Simulation summary

- rhombohedral Ni3CaCs4F12 (R-3m): r2SCAN+U ΘCW 13 K
- tetragonal InPd2Sc3 (P4/mmm): r²SCAN ⟨V_Bader⟩(Sc) 11.6 Å^3, ⟨V_Bader⟩(Pd) 25.7 Å^3, ⟨V_Bader⟩(In) 30.2 Å^3
- Ba2Co2Ge2C (P-1): r²SCAN net magnetic moment μ 0.0 μB/atom
- monoclinic NpTlLiBr5 (C2/c): r2SCAN+rVV10 spontaneous magnetization 0.17 T
- triclinic C15H12N2O4S (P-1): r²SCAN r2SCAN band gap without spin-orbit coupling 1.80 eV
- monoclinic HfPdSr2O6 (P21/c): r²SCAN electron DOS mass mde 2.5 m0, effective density of states in the conduction band at 300 K 1e+20 per cm³, energy difference between the first and second conduction bands 0.00 eV, mh* 3.8 m0, density-of-states mass md* for holes 9.2 m0, Nv at 300 K 7e+20 per cm³
- tetragonal Zr2Ba2O5 (P4/mmm): r²SCAN bulk modulus B0 117 GPa
- La6PdSb2 (P-62m): r2SCAN+rVV10 theoretical band gap 0.0 eV
- tetragonal NiCoCaGe2 (I-4m2): r²SCAN C11 183 GPa, C12 34.8 GPa, C13 65.7 GPa, C33 153 GPa, C44 61.8 GPa, C66 51.5 GPa
- PbMn7O12 (Im-3): r2SCAN+U ħω_p 2.70 eV, Fermi-surface rms average of vF 4.83 ×10⁵ m/s, electrical resistivity times electron MFP 32.8 ×10⁻¹⁶ Ω m², transport spin polarization Pt 100 %
- rhombohedral Zn2Cu15Ba2 (R-3m): r²SCAN volume per atom 15 Å³ per atom
- hexagonal ZnIrMgSi (P63mc): r²SCAN average imaginary part of the interband relative permittivity (800–2500 nm) 8.7
- CsRb2Br3 (P-3m1): r2SCAN+rVV10 effective mass of electrons 0.39 m0
- hexagonal CuSc6Se2 (P-62m): r²SCAN main component Vzz of the EFG tensor at Cu 6.39 ×10²¹ V/m², quadrupole asymmetry parameter for copper 0.00, abs(CQ) for Cu 34.0 MHz, highest NQR transition frequency for Cu 17.0 MHz, main component Vzz of the EFG tensor at Se -5.20 ×10²¹ V/m², quadrupole asymmetry parameter for selenium 0.00
- Fe2NiRh (Cmmm): r²SCAN mean Bader charge on iron atoms 0.52 e, mean Bader charge on nickel atoms -0.27 e, mean Bader charge on rhodium atoms -0.77 e
- monoclinic PdCuAg2F6 (P21/c): r2SCAN shifted to the HSE06 gap n(589 nm) at 49° from c 1.88, refractive index n along [010] at λ = 589 nm 1.91, refractive index n at 17° from [100] (λ = 589 nm) 1.92
- monoclinic Au3CuMg (C2/c): r²SCAN ⟨V_Bader⟩(Mg) 5.3 Å^3, ⟨V_Bader⟩(Cu) 12.5 Å^3, ⟨V_Bader⟩(Au) 21.0 Å^3
- monoclinic C16H12I2MnN8 (C2/c): r2SCAN+rVV10 net magnetic moment μ 0.1 μB/atom
- monoclinic Zr3PTe3 (P21/m): r2SCAN+rVV10 Zr 4d partial density of states at the Fermi level per eV per Zr atom 0.75, P 3p partial density of states at the Fermi level per eV per P atom 0.052, Te 5s partial density of states at the Fermi level per eV per Te atom 0.008, Te 5p partial density of states at the Fermi level per eV per Te atom 0.14
- SrSnS2 (P21/c): r2SCAN+rVV10 main component Vzz of the EFG tensor at Sr 4.08 ×10²¹ V/m², quadrupole asymmetry parameter for strontium 0.29, abs(CQ) for Sr 30.1 MHz, highest NQR transition frequency for Sr 4.98 MHz, main component Vzz of the EFG tensor at Sn -15.8 ×10²¹ V/m², quadrupole asymmetry parameter for tin 0.25
- tetragonal Ga3Pt4ZrLa2 (P-4m2): r²SCAN distance between the nearest platinum and gallium atoms 2.52 angstrom, distance between the nearest zirconium and platinum atoms 2.69 angstrom, distance between the nearest lanthanum and gallium atoms 3.28 angstrom
- rhombohedral ScF3 (R-3c): r²SCAN effective mass of holes in the a–b plane 4.8 m0, c-axis hole effective mass 4.9 m0
- monoclinic SnY5Se5 (C2/m): r2SCAN+rVV10 theoretical band gap including spin-orbit coupling 0.00 eV
- Au8ZnIn2 (Immm): r²SCAN real part of the dielectric constant at a wavelength of 633 nm -17, Im(ε) at 633 nm 11
- tetragonal GaScAg2Se4 (I-4): r2SCAN+rVV10 C11 65.8 GPa, C12 52.7 GPa, C13 53.0 GPa, C33 69.2 GPa, C44 12.4 GPa, C66 16.9 GPa
- orthorhombic IrYGe (Pnma): r²SCAN ⟨V_Bader⟩(Y) 14.5 Å^3, ⟨V_Bader⟩(Ir) 24.2 Å^3, ⟨V_Bader⟩(Ge) 17.3 Å^3
- orthorhombic Al4AgPtSr2 (Amm2): r²SCAN enthalpy of formation -0.6 eV per atom
- monoclinic InZnKP2 (C2/m): r2SCAN+rVV10 effective mass of electrons 0.41 m0
- tetragonal FeYGe3 (I4mm): r²SCAN enthalpy of formation -0.3 eV per atom
- tetragonal Al3AgSc4 (P4/mmm): r²SCAN distance between the nearest scandium and aluminum atoms 2.92 angstrom, distance between the nearest scandium and silver atoms 2.95 angstrom
- trigonal ordered Ba0.5Ca0.5Fe2O4 (P-31m): r2SCAN+U shifted to the HSE06 gap absorption threshold for vertical transitions at α = 1 μm⁻¹ 4.76 eV, theoretical offset of the absorption onset above the band gap 0.02 eV, absorption threshold for vertical transitions at α = 10 μm⁻¹ 4.84 eV, 589 nm absorption coefficient due to k-conserving transitions 0.00 per μm, ideal solar conversion efficiency of a 0.5 micron thick PV cell without phonon-assisted absorption 0.0 %
- tetragonal GaAsO4 (I-4): r²SCAN C11 53.0 GPa, C12 -3.2 GPa, C13 22.1 GPa, C33 43.7 GPa, C44 16.6 GPa, C66 14.8 GPa